Calculated properties

## chlorinated (-111) face of monoclinic-phase HfO2 with 2.3 singly coordinated and 6.9 bridging Cl ligands per nm², reaction Cl* + HfCp(NMe2)3 → NMe2* + Hf(C5H5)Cl(NMe2)2 (HfCp(NMe2)3 = (cyclopentadienyl)tris(dimethylamido)hafnium), in-plane cell area 1.31 nm²
rev-vdW-DF2//r2SCAN+rVV10 results
remark: not checked against measurements; includes the strain of a crowded layer
reaction energy (from the separated reactants to the adsorbed products): -0.62 eV
reaction energy (from the separated reactants to the separated products): 0.03 eV
desorption energy of the gaseous product: 0.65 eV